| formula | system | theory | remark | energy of adsorption, negative when adsorption is favorable [eV] |
|---|---|---|---|---|
| CO on the α-cristobalite SiO2(101) facet with 4.9 Si–H bonds per nm² | molecularly adsorbed at 0.61 per nm² | r2SCAN+rVV10 | not checked against measurements | -0.14 |